Formula	Symmetry	Functional	K0 [GPa]
NASICON-type AgO₁₂P₃Sn₂	-	DFT-r2SCAN	138
AgCuPSe4	I-4	r2SCAN+rVV10	34
cubic Laves phase Ir₂Tm	-	DFT-r2SCAN	224
Au₂BaCaP₂	P3̄m1	DFT-r2SCAN	71